{"compound": "pseudobrookite-type CoO5Ti2", "system": "(110) surface plane, on: cation", "method": "r2SCAN+U", "CO adsorption energy (ΔE_ads) at a cationic metal or metalloid center [eV]": -0.63, "H2O adsorption energy (ΔE_ads) at a cationic metal or metalloid center [eV]": -0.93, "adsorption energy difference (CO minus H2O) at a metal or metalloid cation site [eV]": 0.31}